[r2SCAN] ordered ZnS0.6Se0.4 [C2]: static k value = 8.9
[PBEsol] RbLiGeF6 [P312], +3.6% shear strain between [0001] and [1-100]: static k value = 5.3
[PBEsol] LiAgCdSiSe3Te [P1] (remark: doubtful): static k value = 10.6
[PBEsol] KNa2BiO4 [I-42m]: static k value = 8.4
[r2SCAN] CsGaSe2 [C2/c], at 2 GPa: static k value = 7.3
[r2SCAN] ordered ZnS0.25Se0.75 [I-42m], [001] axis strained uniaxially by -1%: static k value = 9.2
[PBEsol] CaAl2ZrO6 [R3]: static k value = 15.4
[r2SCAN] cubic CaHfF6: static k value = 5.2
[PBEsol] BeO [F-43m]: static k value = 7.0 [experimental value: BeO (P63mc): static permittivity = 6.8 (ceramic)]
[r2SCAN] Rb2CdF2I2 [I4/mmm], -1% biaxial strain in the (001) plane: static k value = 6.9
[PBEsol] CsGeSe3 [P-1]: static k value = 12.4
[PBEsol] Sc3In3YN7 [R3m]: static k value = 45.0
[r2SCAN] tetragonal PbTiO3 [P4mm], +2.25% shear strain between [001] and [100] (remark: doubtful: two programs disagree under PBEsol): static k value = 39.5 [experimental value: unstrained PbTiO3 (perovskite, P4mm): static permittivity = 200 (approximate value)]
[r2SCAN] β-Al2TiO5 [Cmcm], under biaxial strain of +1.5% in the (100) plane: static k value = 18.2
[r2SCAN+D3(BJ)] KLiO [Cmce], shear strain of +2.25% between the [100] and [010] directions: static k value = 8.9
[PBEsol] ordered AlSb0.4As0.6 [Cm] (remark: doubtful): static k value = 12.5
[r2SCAN] Rb2ThAu2Te4 [C2/m] (remark: doubtful): static k value = 11.6
[PBEsol] CsRbHgO2 [I4mm]: static k value = 8.2
[N12] Ir4SbAs3Se4 [R3]: static k value = 22.4
[r2SCAN] MgCN2 [I-4m2]: static k value = 5.3
[PBEsol] ilmenite-type ZnGeO3: static k value = 15.2
[r2SCAN] 3R beta-CuCNS [R3m]: static k value = 5.3
[r2SCAN] InVO4 [I41/a]: static k value = 20.0
[r2SCAN] ordered Cd0.125Zn0.875Se0.25Te0.75 [Pmm2], under biaxial strain of +1.6% in the (010) plane: static k value = 10.9
[PBEsol] MgCl2 [I-42d]: static k value = 4.0
[PBEsol] CaHfIrAl [F-43m]: static k value = 38.2
[PBEsol] Ag3AlGa2O6 [C2/m] (remark: doubtful): static k value = 11.2
[GAM] SrO2 [Cmcm], -3% uniaxial strain along [100]: static k value = 7.3
[PBEsol] K2NiF4-type Ca2SiO4, [110] axis strained uniaxially by +0.8%: static k value = 16.6
[r2SCAN] TiGeO4 [I-4m2], under biaxial strain of -3.6% in the (110) plane, other dimensions fixed: static k value = 14.7
[PBEsol] GaAl2P2As [I-4m2]: static k value = 11.6
[LDA] B1 CaO, under an applied pressure of 4 GPa: static k value = 13.8 [experimental value: CaO (Fm-3m) at ambient pressure: static permittivity = 11.8 (283 K, at 2 MHz)]